Computed values

Compound	Symmetry	Case	Theory	Remark	Result
gas-phase dissociative electron attachment e⁻ + InMe(NMe2) → In(NMe2)⁻ + CH3	-	-	CCSD(T)//ωB97X-D3(BJ)	not checked against measurements	thermochemical threshold at 0 K 0.61 eV
two-atom system of uncharged Ti and Y in free space	-	different orbitals for different spins, lowest state found	scalar-relativistic r2SCAN	-	net unpaired electron count at an internuclear distance of 0.25 Å 1; net unpaired electron count at an internuclear distance of 0.3 Å 3; net unpaired electron count at an internuclear distance of 0.35 Å 3; net unpaired electron count at an internuclear distance of 0.4 Å 3; net unpaired electron count at an internuclear distance of 0.45 Å 3; net unpaired electron count at an internuclear distance of 0.5 Å 1
CHCHCCHC* → CCHCCHC* + H* on Rh(111)	-	-	harmonic transition-state theory on optB88-vdW//rev-vdW-DF2	the same calculation in rev-vdW-DF2 missed its lab check on barriers	log10 of the rate constant of the forward reaction in s⁻¹ at 200 °C 5.4; log10 of the rate constant of the forward reaction in s⁻¹ at 300 °C 6.8; log10 of the rate constant of the forward reaction in s⁻¹ at 400 °C 7.8; log10 of the backward rate constant in site⁻¹ s⁻¹ at 300 °C and unit coverages 9.0
aqueous-phase Ge–Si bond scission by OH⁻ in the Ge(OSiH$_3$)$_3$-SiH$_3$ model cluster for SiGe under native oxide	-	3 additional explicit H₂O, etchant at 1 mol L⁻¹, associative reaction path	ωB97M-V/C-PCM//B3LYP-D4	this method missed its lab check; the change with temperature is unreliable; ωB97M-V's barriers for Ge and SiGe are far above those from measured etch rates	log10 k (Eyring, per bond, k in s⁻¹, 80 °C, 1 M etchant) -2.1
amorphous oxide with a metal composition of In:Ga:Zn = 2:1:2	-	O atom (bonded to 2 In, 1 Ga and 1 Zn; to 1 In, 1 Ga and 1 Zn without the defect; 3.16 Å from the defect) at interstitial H (charge -1; as a hydroxyl; nearest metals Zn at 2.5 Å, In at 2.7 Å, Ga at 2.7 Å, Ga at 2.9 Å and Ga at 3.0 Å)	HSE06 on r2SCAN geometries	such values missed their lab check; a learned potential made the glass; it may ionize in a larger cell; metals trap two of the electrons, and in HSE06 such forms are almost never as stable as charge +1; includes a lasting rearrangement of the glass	¹⁷O quadrupolar coupling constant C_Q -3.01 MHz
Ge-O hydrolysis step in acidic wet etching of GeO$_2$ (modeled by the Ge(OH)F$_2$-OGe(OH)$_3$ cluster) with aqueous H$_3$O⁺	-	3 additional explicit H₂O, etchant at 1 mol L⁻¹, associative reaction path	LC-ωPBE-D3(BJ)/SMD//B3LYP-D4	this method missed its lab check; the change with temperature is unreliable; probably too high, as the hydronium must stay beside the bond	log10 k (Eyring, per bond, k in s⁻¹, 80 °C, 1 M etchant) 2.0; log10 k (Eyring, per bond, k in s⁻¹, 160 °C, 1 M etchant) 1.7
fluorinated α-Al2O3(0001), with 5.1 terminal F and 5.1 bridging F per nm²	-	recoil ejection of AlF from the surface, kick along the outward normal to the group AlF as a whole, which has 2 Al-O and 1 Al-F bonds to the surface and whose Al lies 1.61 Å below the highest atom, 1.37 nm² cell at 0 K	PBEsol on r2SCAN geometries	not checked against measurements	energy required to fully detach neutral AlF without re-optimisation of either fragment 10.60 eV
amorphous In-Ga-Zn oxide (In:Ga:Zn = 1:1:4)	-	O atom (bonded to 1 Ga and 2 Zn; 2.73 Å from the defect) at interstitial H (charge +1; as a hydroxyl; nearest metals Zn at 2.3 Å, Zn at 2.4 Å, Zn at 2.4 Å, Zn at 2.6 Å and Zn at 2.7 Å)	HSE06 on r2SCAN geometries	such values missed their lab check; a learned potential made the glass; includes a lasting rearrangement of the glass	¹⁷O quadrupolar coupling constant C_Q 4.44 MHz
cubic ordered InAs$_{0.25}$P$_{0.75}$	P$\bar{4}$3m	germanium replacing phosphorus (Ge$_\text{P}$), alloy with an ordered atomic arrangement	DFT-HSE06	not checked against measurements	highest stable charge state 0.00 e; lowest thermodynamically stable charge state -1 e
gaseous TiCp(OH)3	-	name: (cyclopentadienyl)trihydroxotitanium	binary-encounter-Bethe (BEB) theory on Hartree-Fock orbitals with an ωB97M-V threshold	not checked against measurements; Hartree-Fock's electronic state may differ from DFT's	σ$_{ion}$ (total, electron impact, 10 eV) 0.175 Å²; σ$_{ion}$ (total, electron impact, 12 eV) 0.767 Å²; σ$_{ion}$ (total, electron impact, 15 eV) 2.01 Å²; σ$_{ion}$ (total, electron impact, 20 eV) 5.52 Å²; σ$_{ion}$ (total, electron impact, 30 eV) 11.3 Å²; σ$_{ion}$ (total, electron impact, 50 eV) 16.6 Å²
amorphous SiO2 with 4.1 OH per nm², carrying the product of O-H* + Mo(C6H6)2 → O-Mo(C6H6)(C6H6·H)*	-	reaction Mo(C6H6)(C6H6·H)* + H2 → MoH(C6H6)* + C6H6·H2, 1.45 nm² supercell	optB88-vdW//r2SCAN+rVV10	not checked against measurements; one patch of a glass that a learned potential made; the precursor's own reaction is doubtful; the slab has a lower form	energy change of reaction from isolated reactants to adsorbed products 0.29 eV; E(separated products) − E(separated reactants) 1.72 eV; byproduct desorption energy, E$_{des}$ 1.43 eV
cubic Y$_2$O$_3$	Ia$\bar{3}$	vacancy-mediated aluminum diffusion on the yttrium sublattice, path: the lowest for long-range travel, charge -3	DFT-HSE06	a rival form or path lies close; not checked against measurements	lowest eigenvalue of the saddle-point elastic dipole tensor relative to the orientation-averaged ground state (positive for lattice expansion) -5.0 eV; ΔP$_2$ (ΔP$_1$ ≤ ΔP$_2$ ≤ ΔP$_3$), principal values of the saddle-point elastic dipole minus the orientation-averaged ground-state dipole, positive = expansive 13.1 eV; largest eigenvalue of ΔP$_{ij}$ = P$_{ij}$(saddle) − ⟨P$_{ij}$(ground state)⟩ averaged over orientations (positive for lattice expansion) 15.8 eV